isolated aluminum adatom on the (111) surface of nickel subjected to 1.5% tensile biaxial strain
functional: r2SCAN+rVV10
remark: not checked against measurements
lowest hopping diffusion barrier: 0.090 eV

single Co adatom on the Co/Cu(111) surface alloy with 25% Co in the top layer
functional: RPBE
remark: not checked against measurements; the added element's arrangement is assumed
lowest hopping diffusion barrier: 0.561 eV
adatom–substrate atom exchange barrier: 1.150 eV

one hafnium atom adsorbed on a 1T-phase SnS2 monolayer
functional: HSE06//r2SCAN+rVV10
remark: the same calculation in r2SCAN+rVV10 missed its lab check on barriers; the program warned about an electronic state; may depend on the cell and k-mesh
lowest hopping diffusion barrier: 0.442 eV

a single V adatom on Au(111)
functional: RPBE
remark: the same calculation in r2SCAN+rVV10 missed its lab check on barriers
lowest hopping diffusion barrier: 0.023 eV
adatom–substrate atom exchange barrier: 0.245 eV